Compound  Symmetry  System  Method  Remark  CBM effective mass [mₑ]
Y2O2Se (yttrium oxyselenide)  P-3m1, #164  -1% strain applied along the [0001] axis  GGA-PBEsol  -  0.62
Pb4SSeTe2  Pm, #6  at 0.5 GPa  GGA-PBE  doubtful  0.47
lanthanum chromium oxide La2CrO6  I-42m, #121  -1.5% (001) biaxial strain, out-of-plane dimension fixed  WC  -  1.30
GeSi5N8  Pm  +1.12% shear strain between [001] and [010]  GGA-PBE  -  0.46